First-principles data

zincblende mercury(II) selenide in F$\bar{4}$3m, No. 216 / r²SCAN+rVV10 / polycrystalline P-wave velocity: 2.962 km s⁻¹ / aggregate shear-wave velocity V$_S$: 1.252 km s⁻¹ / θ$_D$ from elastic constants: 137.2 K [measured: Debye temperature 151 K (zincblende, from elastic constants, low-temperature limit)]
PtFe$_3$ in P4/mmm, No. 123, lattice parameters set to MnFe$_3$ values / PBEsol / magnetic moment per atom: 1.65 μB per atom [measured: unstrained PtFe3 (Cu3Au (L1_2) type, ordered, Pm-3m): saturation moment per atom 2.2 μB (extrapolated to 0 K, magnetization)]